Calculated properties

We ran r2SCAN+U+rVV10 on BaPb2MnCl8 in P2/m and found that its formation energy from the elements is -1.8 eV atom⁻¹.

When Al5Ru6Fe in No. 65 is calculated with DFT (r2SCAN), the average Fe Bader charge is 0.54 e, the average Ru Bader charge is -1.81 e and the average Al Bader charge is 2.06 e.

We ran DFT (r2SCAN) on Ta2CaBaO7 in No. 71 and found that its calculated lowest direct bandgap is 3.16 eV and its calculated band gap with SOC is 2.83 eV.

We ran DFT (r2SCAN) on Ga2ZnSrGe in No. 44 and found that its electric field gradient Vzz at Sr is 2.11 ×10²¹ V/m², its ηQ(Sr) is 0.33, its magnitude of the Sr quadrupole coupling constant is 15.6 MHz, its maximum strontium nuclear quadrupole resonance (NQR) frequency is 2.57 MHz, its electric field gradient Vzz at Zn is -3.03 ×10²¹ V/m² and its ηQ(Zn) is 0.46.

We ran DFT (r2SCAN) on CoNb2 in No. 140 and found that its unscreened free-carrier plasma energy ħω_p is 3.67 eV, its energy of the lowest plasmon mode is 10.33 eV, its Q_LSP (−ε′/ε″) at 633 nm is 0.17, its αs (opaque sample) is 35 %, its visible light transmission (VLT) through a 10 nm film is 15 % and its hyperbolic bandwidth is 0.00 eV.

We ran DFT (r2SCAN) on Y5Te in P4/mmm and found that its 4d-projected electron count per Y site in the occupied bands is 2.1, its normalized first moment of the occupied Y 4d projected density of states about EF is -1.20 eV, its 5s-projected electron count per Te site in the occupied bands is 1.6, its normalized first moment of the occupied Te 5s projected density of states about EF is -12.65 eV, its 5p-projected electron count per Te site in the occupied bands is 4.5 and its normalized first moment of the occupied Te 5p projected density of states about EF is -4.38 eV.

We ran hybrid DFT (HSE06) on lanarkite-type Pb2O5Se and found that its calculated VBM–CBM gap is 3.7 eV.

When RbPb2BiCl8 in P2/m is calculated with r2SCAN+rVV10, the E(VB) − E(VB−1) is 0.58 eV.

When GaInTeO6 in No. 163 is calculated with DFT (r2SCAN), the ΔE_hull is 14 meV atom⁻¹, the cohesive energy is 4.34 eV atom⁻¹, the mass per unit volume is 6.59 g cm⁻³ and the formation enthalpy with spin-orbit coupling is -1.605 eV atom⁻¹.

We ran hybrid DFT (HSE06) on CrCs2Br2Cl4 in No. 69 and found that its calculated VBM–CBM gap is 0.0 eV.

We ran DFT (r2SCAN) on Al7Au2Ba3 in No. 166 and found that its σ_abs/V for a small spherical nanoparticle in water at λ = 400–700 nm is 16 μm²/μm³ and its σ_abs/V for a small spherical nanoparticle in water at λ = 700–1350 nm is 5.0 μm²/μm³.

When Cs4NaMn3Br12 in Im-3m is calculated with r2SCAN+U+rVV10, the net magnetization is 0.7 μB per atom.

When BiNaK2Sb2 in No. 72 is calculated with r2SCAN+rVV10, the 3p-projected electron count per K site in the occupied bands is 6.0, the mean energy of the filled potassium 3p states measured from the valence band edge is -15.29 eV, the 6s-projected electron count per Bi site in the occupied bands is 2.0, the mean energy of the filled bismuth 6s states measured from the valence band edge is -11.11 eV, the 6p-projected electron count per Bi site in the occupied bands is 2.9 and the 5s-projected electron count per Sb site in the occupied bands is 1.8.

We ran r2SCAN+rVV10 on C4H8ClLiO2 in P212121 and found that its shear modulus μ is 7.5 GPa, its Young's modulus is 19.0 GPa, its Poisson's ratio σ is 0.27, its mass per unit volume is 1.44 g cm⁻³, its bulk modulus is 13.3 GPa and its AU is 0.84.

When PdCaF6 in No. 163 is calculated with DFT (r2SCAN), the formation energy from the elements is -2.5 eV atom⁻¹.

We ran DFT (r2SCAN) on PdTiZr in No. 107 and found that its Zr 4d partial density of states at the Fermi level per eV per Zr atom is 0.80, its Ti 3d partial density of states at the Fermi level per eV per Ti atom is 0.92 and its Pd 4d partial density of states at the Fermi level per eV per Pd atom is 0.29.

We ran DFT (r2SCAN) on Zn5Cu12Sr2 in No. 166 and found that its average Sr Bader charge is 1.35 e, its average Cu Bader charge is -0.25 e and its average Zn Bader charge is 0.05 e.

We ran DFT (r2SCAN) on Al4Mn2Sc in No. 139 and found that its ρλ product along the least favorable axis is 20.0 ×10⁻¹⁶ Ω m².

When SnMnAg2S4 in No. 82 is calculated with r2SCAN shifted to the HSE06 gap, the calculated blueshift of the absorption onset from the bandgap is 0.03 eV, the photon energy at which the direct absorption coefficient reaches 10 μm⁻¹ is 2.71 eV, the direct-transition absorption coefficient α(589 nm) is 5.1 per μm and the theoretical maximum power conversion efficiency of a 0.5 μm thick solar cell from direct absorption is 25.9 %.

We ran DFT (r2SCAN) on Ir-193 Mossbauer data on In2Ir12Si7 in No. 174 and found that its mean isomer shift δ with respect to metallic iridium is -0.54 mm/s.

We ran hybrid DFT (HSE06) on LiIn(SeO4)2 in C2/m and found that its calculated lowest direct bandgap is 4.47 eV and its calculated band gap with SOC is 4.43 eV.

We ran DFT (r2SCAN) on Sr2Cu4As3P in P-4m2 and found that its 3d-projected electron count per Cu site in the occupied bands is 9.7, its normalized first moment of the occupied Cu 3d projected density of states about EF is -3.18 eV, its 4s-projected electron count per As site in the occupied bands is 1.7, its normalized first moment of the occupied As 4s projected density of states about EF is -11.20 eV, its 4p-projected electron count per As site in the occupied bands is 4.3 and its normalized first moment of the occupied As 4p projected density of states about EF is -3.31 eV.

When NH4Fe(SO4)2 in R3 is calculated with r2SCAN+U+rVV10, the me* in the ab plane is 14 m_e.

When ordered CdTe0.75Se0.25 in No. 160 is calculated with r2SCAN+rVV10, the mean Cd Bader volume is 24.0 Å3, the mean Te Bader volume is 43.7 Å3 and the mean Se Bader volume is 36.9 Å3.